| crystal | method | remark | result |
|---|---|---|---|
| In0.3125Al0.6875As0.25Sb0.75/InAs0.4375P0.25Sb0.3125 heterostructure, (001) orientation, at the in-plane lattice constant of GaSb | HSE06 with spin–orbit coupling | the electron barrier from the first layer into the second and hole barrier from the first layer into the second missed their lab checks | calculated band gap E_g of InAs0.4375P0.25Sb0.3125 0.230 eV |
| In0.125Al0.4375Ga0.4375N/In0.1875Al0.8125N on GaN(0001) | HSE06 with spin–orbit coupling | the electron barrier from the first layer into the second missed its lab check | calculated band gap E_g of In0.1875Al0.8125N 3.908 eV |
| In0.0625Al0.25Ga0.6875N/Al0.6875In0.3125N heterostructure, (0001) orientation, at the in-plane lattice constant of GaN | HSE06 with spin–orbit coupling | the electron barrier from the first layer into the second missed its lab check | calculated band gap E_g of Al0.6875In0.3125N 3.204 eV |
| Si0.0625Ge0.9375/In0.375Ga0.625P on AlAs0.5P0.5(110) | HSE06 with spin–orbit coupling | - | calculated band gap E_g of In0.375Ga0.625P 2.103 eV |